Within HSE06, GaSr2Si [Amm2, no. 38] is found to have an enthalpy of formation of -0.47 eV/atom.

alpha-TeO2 (-1.2% uniaxial strain along [100]) was studied in PBEsol, where its ε_s equals 26.2. When unstrained TeO2 (paratellurite, P41212) is measured, the static permittivity is 23.44 (single crystal, 300 K).